NaMgNdHg in F-43m, under uniaxial strain of -2% in the [001] direction | DFT (PBEsol) (remark: not the ground state) | total magnetic moment per atom 1.03 μ_B/atom
RhNiAuZn in F-43m | DFT (PBE) | total magnetic moment per atom 0.17 μ_B/atom
CsCl-type NiMn | DFT (PBE) | total magnetic moment per atom 2.21 μ_B/atom
Fe3Co3S8 in R-3m | DFT-LDA | total magnetic moment per atom 0.26 μ_B/atom
NiPd in R-3m | DFT-LDA | total magnetic moment per atom 0.51 μ_B/atom
FeCo4Ni3 in P3m1, +1.8% shear strain between [11-20] and [1-100] | DFT (PBEsol) | total magnetic moment per atom 1.33 μ_B/atom
Ag2NiSe2O6 in R-3m | r2SCAN meta-GGA | total magnetic moment per atom 0.00 μ_B/atom
CdMnSe2 in I-42d | r2SCAN meta-GGA | total magnetic moment per atom 0.00 μ_B/atom